Simulation summary

At the DFT (r2SCAN) level, an O atom (bonded to 1 In, 1 Ga and 2 Zn; 3.61 Å from the defect) at interstitial H (charge +1; as a hydroxyl; nearest metals Ga at 2.5 Å, Ga at 2.6 Å, Ga at 2.7 Å, In at 2.8 Å and Zn at 2.8 Å) in a-InGaZnO₄ model prepared by cooling at 270 K/ps (remark: such values missed their lab check; a learned potential made the glass) shows a C_Q(¹⁷O) of 2.24 MHz and an asymmetry ηQ of the quadrupole coupling tensor of 0.57.
At the LAK on r2SCAN geometries level, an O atom (bonded to 3 In; 3.75 Å from the defect) at interstitial H (charge +1; as a hydroxyl; nearest metals In at 2.6 Å, In at 2.6 Å, In at 2.6 Å, In at 3.1 Å and In at 3.5 Å) in In₂O₃ (amorphous) (remark: such values missed their lab check; a learned potential made the glass) shows a C_Q(¹⁷O) of 5.34 MHz.
At the LAK on r2SCAN geometries level, an O atom (bonded to 4 In; 3.77 Å from the defect) at an O vacancy (charge 0; the missing O was bonded to 3 In; nearest metals In at 1.7 Å, In at 2.0 Å, In at 2.6 Å, Zn at 3.3 Å and In at 3.6 Å) in amorphous In-Ga-Zn-O (In:Ga:Zn = 3:1:1) (remark: such values missed their lab check; a learned potential made the glass) shows a C_Q(¹⁷O) of -2.99 MHz.
At the HSE06 on r2SCAN geometries level, an O atom (bonded to 2 Ga and 1 Zn; 3.40 Å from the defect) at an O vacancy holding one H (charge -1; as H on metal; the missing O was bonded to 2 Ga and 1 Zn; nearest metals Ga at 1.3 Å, Ga at 2.0 Å, Zn at 2.1 Å, Ga at 3.1 Å and Ga at 3.3 Å) in amorphous GaZnO_x (Ga/Zn = 2/1) (remark: such values missed their lab check; a learned potential made the glass; metals trap two of the electrons, and in HSE06 such forms are almost never as stable as charge +1) shows a C_Q(¹⁷O) of 5.35 MHz.
According to HSE06 on r2SCAN geometries, an O atom (bonded to 1 Ga and 2 Zn at 1.83 to 1.94 Å) in amorphous GaZnO_x (Ga/Zn = 1/5) (undefected host, quenched structure no. 2) (remark: such values missed their lab check; a learned potential made the glass) has a C_Q(¹⁷O) of 5.03 MHz.
According to DFT (r2SCAN), an O atom (bonded to 1 In and 3 Zn; 2.86 Å from the defect) at interstitial H (charge -1; as a hydroxyl; nearest metals Zn at 2.3 Å, Zn at 2.3 Å, Zn at 2.5 Å, In at 2.6 Å and Ga at 2.7 Å) in amorphous In-Ga-Zn oxide (In:Ga:Zn = 5:1:6) (remark: such values missed their lab check; a learned potential made the glass; it may ionize in a larger cell; metals trap two of the electrons, and in HSE06 such forms are almost never as stable as charge +1; includes a lasting rearrangement of the glass) has a C_Q(¹⁷O) of -2.89 MHz and an asymmetry ηQ of the quadrupole coupling tensor of 0.10.
According to DFT (r2SCAN), an O atom (bonded to 3 In and 1 Zn at 2.08 to 2.47 Å) in amorphous In-Ga-Zn-O (In:Ga:Zn = 2:2:1) (undefected host, quenched structure no. 6) (remark: such values missed their lab check; a learned potential made the glass) has a C_Q(¹⁷O) of 4.12 MHz and an asymmetry ηQ of the quadrupole coupling tensor of 0.20.
At the DFT (r2SCAN) level, an O atom (bonded to 3 In and 1 Ga; 2.90 Å from the defect) at interstitial H (charge -1; as H on metal; nearest metals In at 1.8 Å, Ga at 2.7 Å, In at 2.8 Å, Ga at 2.9 Å and Ga at 3.1 Å) in amorphous InGaO_x (In/Ga = 1/1) (remark: such values missed their lab check; a learned potential made the glass; usually not the lowest form at this charge) shows a C_Q(¹⁷O) of -2.42 MHz and an asymmetry ηQ of the quadrupole coupling tensor of 0.13.
According to LAK on r2SCAN geometries, an O atom (bonded to 2 Ga and 1 Zn; 3.07 Å from the defect) at interstitial H (charge -1; as H on metal; nearest metals Zn at 1.7 Å, In at 2.1 Å, Zn at 2.3 Å, Ga at 2.6 Å and In at 3.2 Å) in amorphous In-Ga-Zn-O (In:Ga:Zn = 1:1:2) (remark: such values missed their lab check; a learned potential made the glass; usually not the lowest form at this charge) has a C_Q(¹⁷O) of 5.62 MHz.
At the HSE06 on r2SCAN geometries level, an O atom (neighbours Zn at 1.93 Å (which has 4 O), Zn at 1.98 Å (3 O), In at 2.18 Å (5 O), In at 2.44 Å (5 O); 2.83 Å from the defect) at an O vacancy holding two H (charge 0; as two H on metals; the missing O was bonded to 2 In and 1 Zn; nearest metals Zn at 1.9 Å, In at 2.0 Å, In at 2.1 Å, In at 3.1 Å and In at 3.4 Å) in amorphous InZnO_x (In/Zn = 1/1) (remark: such values missed their lab check; a learned potential made the glass; includes a lasting rearrangement of the glass) shows a C_Q(¹⁷O) of 2.13 MHz and an asymmetry ηQ of the quadrupole coupling tensor of 0.79.
At the HSE06 on r2SCAN geometries level, an O atom (bonded to 4 Zn; 2.69 Å from the defect) at interstitial H (charge -1; as H on metal; nearest metals Zn at 1.7 Å, Zn at 1.7 Å, Zn at 2.6 Å, In at 3.0 Å and Zn at 3.1 Å) in amorphous InZnO_x (In/Zn = 1/3) (remark: such values missed their lab check; a learned potential made the glass; usually not the lowest form at this charge; includes a lasting rearrangement of the glass; the sign means little, as η is near 1) shows a C_Q(¹⁷O) of -2.16 MHz.
At the DFT (r2SCAN) level, an O atom (bonded to 3 In and 1 Ga; 2.64 Å from the defect) at an O vacancy holding two H (charge +2; as one H on metal and a hydroxyl; the missing O was bonded to 4 In; nearest metals In at 2.1 Å, In at 2.2 Å, In at 2.3 Å, In at 2.6 Å and In at 3.6 Å) in amorphous In-Ga oxide (In:Ga = 2:1) (remark: such values missed their lab check; a learned potential made the glass) shows a C_Q(¹⁷O) of 1.86 MHz and an asymmetry ηQ of the quadrupole coupling tensor of 0.54.
According to HSE06 on r2SCAN geometries, an O atom (bonded to 1 In, 2 Ga and 1 Zn at 2.01 to 2.15 Å) in amorphous In-Ga-Zn-O (In:Ga:Zn = 3:1:2) (undefected host, quenched structure no. 3) (remark: such values missed their lab check; a learned potential made the glass) has a C_Q(¹⁷O) of -2.90 MHz.
At the HSE06 on r2SCAN geometries level, an O atom (bonded to 1 In and 3 Zn at 1.95 to 2.22 Å) in amorphous In-Zn oxide (In:Zn = 1:2) (defect-free, quenched sample 1) (remark: such values missed their lab check; a learned potential made the glass) shows a C_Q(¹⁷O) of 2.20 MHz.
According to r2SCAN with semicore states, an O atom (bonded to 1 In and 2 Zn at 1.90 to 1.98 Å) in amorphous In-Ga-Zn-O (In:Ga:Zn = 4:2:3) (undefected host, quenched structure no. 2) (remark: such values missed their lab check; a learned potential made the glass) has a C_Q(¹⁷O) of 4.95 MHz.
At the LAK on r2SCAN geometries level, an O atom (bonded to 2 In and 2 Ga; 3.39 Å from the defect) at an O vacancy holding one H (charge +1; as H on metal; the missing O was bonded to 1 In, 1 Ga and 1 Zn; nearest metals Zn at 1.7 Å, In at 2.1 Å, Ga at 2.5 Å, Ga at 3.0 Å and Zn at 3.6 Å) in amorphous In-Ga-Zn-O (In:Ga:Zn = 2:1:1) (remark: such values missed their lab check; a learned potential made the glass; includes a lasting rearrangement of the glass) shows a C_Q(¹⁷O) of -2.79 MHz.
According to r2SCAN with semicore states, an O atom (bonded to 1 In, 2 Ga and 1 Zn at 1.84 to 2.18 Å) in amorphous In-Ga-Zn-O (In:Ga:Zn = 2:1:3) (undefected host, quenched structure no. 2) (remark: such values missed their lab check; a learned potential made the glass) has a C_Q(¹⁷O) of 2.43 MHz.
At the DFT (r2SCAN) level, an O atom (bonded to 2 In and 2 Zn; 2.79 Å from the defect) at an O vacancy (charge +2; the missing O was bonded to 2 In and 2 Zn; nearest metals Zn at 1.8 Å, In at 2.3 Å, Zn at 2.9 Å, In at 2.9 Å and Zn at 3.2 Å) in amorphous In-Ga-Zn oxide (In:Ga:Zn = 2:1:2) (remark: such values missed their lab check; a learned potential made the glass) shows a C_Q(¹⁷O) of -2.15 MHz and an asymmetry ηQ of the quadrupole coupling tensor of 0.47.
According to r2SCAN with semicore states, an O atom (bonded to 1 In, 1 Ga and 2 Zn at 1.85 to 2.23 Å) in amorphous In-Ga-Zn-O (In:Ga:Zn = 1:3:6) (undefected host, quenched structure no. 2) (remark: such values missed their lab check; a learned potential made the glass) has a C_Q(¹⁷O) of 4.07 MHz.
At the LAK on r2SCAN geometries level, an O atom (bonded to 3 Ga; 3.67 Å from the defect) at an O vacancy holding two H (charge 0; as two H on metals; the missing O was bonded to 2 Ga and 1 Zn; nearest metals Ga at 1.8 Å, Zn at 1.9 Å, Ga at 2.2 Å, Zn at 3.2 Å and Ga at 3.2 Å) in amorphous Ga-Zn oxide (Ga:Zn = 1:1) (remark: such values missed their lab check; a learned potential made the glass) shows a C_Q(¹⁷O) of 5.79 MHz.
According to HSE06 on r2SCAN geometries, an O atom (bonded to 2 Ga and 1 Zn at 1.82 to 2.00 Å) (the higher in coupling of 2 such) in amorphous In-Ga-Zn-O (In:Ga:Zn = 1:3:2) (undefected host, quenched structure no. 1) (remark: such values missed their lab check; a learned potential made the glass) has a C_Q(¹⁷O) of 5.86 MHz.
According to DFT (r2SCAN), an O atom (bonded to 3 In and 1 Ga; 3.51 Å from the defect) at an O vacancy (charge +2; the missing O was bonded to 3 In and 1 Zn; nearest metals In at 2.3 Å, In at 2.4 Å, In at 2.4 Å, Zn at 2.7 Å and Ga at 3.6 Å) in amorphous In-Ga-Zn-O (In:Ga:Zn = 4:1:1) (remark: such values missed their lab check; a learned potential made the glass; includes a lasting rearrangement of the glass; the sign means little, as η is near 1) has a C_Q(¹⁷O) of -2.13 MHz and an asymmetry ηQ of the quadrupole coupling tensor of 0.92.
According to LAK on r2SCAN geometries, an O atom (bonded to 2 Ga and 1 Zn at 1.87 to 2.03 Å) in amorphous In-Ga-Zn-O (In:Ga:Zn = 1:2:1) (undefected host, quenched structure no. 3) (remark: such values missed their lab check; a learned potential made the glass) has a C_Q(¹⁷O) of 4.43 MHz.
According to HSE06 on r2SCAN geometries, an O atom (bonded to 3 Ga; 3.98 Å from the defect) at interstitial H (charge -1; as H on metal; nearest metals Ga at 1.5 Å, Ga at 2.5 Å, In at 2.5 Å, Ga at 3.0 Å and Ga at 3.2 Å) in amorphous InGaO_x (In/Ga = 1/5) (remark: such values missed their lab check; a learned potential made the glass; usually not the lowest form at this charge; includes a lasting rearrangement of the glass) has a C_Q(¹⁷O) of 6.67 MHz.